DFT results

At the r2SCAN level, NaWO3(310) surface in Pm-3m, #221 shows a vacuum work function of 3.87 eV.
At the r2SCAN level, the (001) surface of RbW2O6 in Pmma shows a vacuum work function of 3.93 eV.